First-principles data

Calculations on CaCu2Sn2 (space group C2/m, no. 12) with r²SCAN yield a density of states within about 0.2 eV of the Fermi energy of 0.345 states/eV per atom. With GGA-PBEsol, we obtain for KSmO2 (space group R-3m, no. 166) (under uniaxial strain of +1.5% in the [11-20] direction) a density of states within about 0.2 eV of the Fermi energy of 1.585 states/eV per atom, an average electron speed at the Fermi level of 0.522 10⁵ m/s, a spin polarization near the Fermi level of 100 %, a largest on-site spin moment of 5.034 Bohr magnetons, an energy relative to the unstrained structure of 1.548 meV per atom and a uniaxial tensile stress (negative in compression) of 2.054 GPa.